Computed values

| formula | space group | system | theory | remark | result | lab value |
|---|---|---|---|---|---|---|
| FePd13 | C2/m | (001) surface | DFT (r2SCAN) | - | surface formation energy 1.62 J/m^2 | - |
| IrSnCoTe2S | P21, No. 4 | - | hybrid DFT (HSE06) | - | calculated bandgap energy 0.88 eV | - |
| zinc-blende Ge0.5Si0.5 | - | - | DFT (r2SCAN) | - | calculated direct band gap 2.16 eV | - |
| ordered ScAs0.5P0.5 | I41/amd, No. 141 | - | DFT (r2SCAN) | - | ρ 4.13 g/cm3; energy relative to the most stable decomposition products 7 meV atom⁻¹; cohesive energy 5.21 eV atom⁻¹; electronic DOS g(EF) 0.11 per eV per atom | - |
| ε1-Cu3Ge | Pmmn, No. 59 | Bi in dilute solid solution | DFT (r2SCAN) | - | ΔH_sol(Bi on Ge site) 1.47 eV; E_sol(Bi_Ge) at the solubility limit 1.47 eV; volume change per Bi atom substituting for Ge 13.4 Å3; Bi_Ge–vacancy binding energy 0.37 eV | - |
| Er2RhSi3 | Fmmm | (001) surface | r2SCAN+rVV10 | - | work function Φ 2.52 eV | - |
| ferroelectric LiNbO3 | R3c | - | DFT (r2SCAN) | - | modulus of elasticity in shear 67 GPa; Young's modulus 169 GPa | shear modulus = 68 GPa, Young's modulus = 170 GPa |
| Sn6NiDy2 | Cmmm, No. 65 | - | DFT (r2SCAN) | 4f moments left out | net spin moment 0.00 μB/atom | - |
| Sc6K2Se9(0001) surface | P-31m, No. 162 | - | DFT (r2SCAN) | - | surface formation energy 0.32 J/m^2 | - |
| SmAlO3 | Pnma | - | hybrid DFT (HSE06) | - | ρ 7.18 g/cm3; energy relative to the most stable decomposition products -21 meV atom⁻¹ | density = 7.18 g/cm³ (perovskite) |
| Be2NH3Te2 | Cmc21, No. 36 | - | G0W0 with spin-orbit coupling | - | calculated bandgap energy 3.57 eV | - |
| La15RuO16Se4S8 | Pmm2 | - | DFT (r2SCAN) | - | ρ 5.57 g/cm3; energy relative to the most stable decomposition products 94 meV atom⁻¹; cohesive energy 6.24 eV atom⁻¹ | - |
| Mo5N6(11-24) surface | P63/mcm, No. 193 | - | DFT (r2SCAN) | - | work function Φ 4.21 eV | - |
| TaTiFeO6 | C2/m, No. 12 | - | r2SCAN+U | - | net spin moment 0.00 μB/atom | - |
| CdBa2S2F2 | P42/nmc, No. 137 | - | DFT (r2SCAN) | - | mean atomic volume 23.3 Å3/atom | - |
| BeGeAs2 | Pca21, No. 29 | - | hybrid DFT (HSE06) | - | mean atomic volume 19.7 Å3/atom | - |
| SnInCdNi9N3 | R3m, No. 160 | - | DFT (r2SCAN) | - | ΔEf 0.04 eV atom⁻¹ | - |
| Be3SiPS2Cl3 | I212121 | - | r2SCAN+rVV10 | - | modulus of elasticity in shear 32 GPa; Young's modulus 75 GPa | - |
| NbRbSeS | P63mc, No. 186 | - | r2SCAN+rVV10 | - | bulk modulus B0 71 GPa | - |
| GaNa3O3(110) surface | P21/c, No. 14 | - | DFT (r2SCAN) | - | surface formation energy 0.73 J/m^2 | - |
| Hg2Zr3N2 | R-3m, No. 166 | - | DFT (r2SCAN) | - | ΔEf -1.16 eV atom⁻¹ | - |
| LuHf2Ta4N8 | P2/m | - | DFT (PBEsol) | - | bulk modulus B0 248 GPa | - |
| CoNdSi | I41md, No. 109 | - | r2SCAN+rVV10 | 4f moments left out | net spin moment 0.00 μB/atom | - |
| RuAl3O6(10-14) surface | R-3, No. 148 | - | DFT (r2SCAN) | - | surface formation energy 1.79 J/m^2 | - |
| BiAgS2(101) surface | Pnma, No. 62 | - | r2SCAN+rVV10 | - | surface formation energy 0.48 J/m^2 | - |
| ThCeO4(0001) surface | P-3m1, No. 164 | - | r2SCAN+rVV10 | - | surface formation energy 0.61 J/m^2 | - |
| Os2W12Nb2Ta2Hf(110) surface | Cmmm, No. 65 | - | DFT (r2SCAN) | - | surface formation energy 3.25 J/m^2 | - |
| PdBa6Ge14Si9O54 | P3, No. 143 | - | DFT (r2SCAN) | - | net spin moment 0.00 μB/atom | - |
| Bi2MnHo3Ca3 | P-62m, No. 189 | - | DFT (r2SCAN) | - | mean atomic volume 30.5 Å3/atom | - |
| Ca3UO10C2 | C2/c, No. 15 | - | hybrid DFT (HSE06) | - | calculated direct band gap 3.92 eV; ρ 4.57 g/cm3; energy relative to the most stable decomposition products 26 meV atom⁻¹ | - |
| PtCa3O6 | R-3, No. 148 | - | DFT (r2SCAN) | - | modulus of elasticity in shear 40 GPa; Young's modulus 108 GPa | - |
| TiWO5 | P4/n | - | hybrid DFT (HSE06) | - | calculated direct band gap 4.19 eV | - |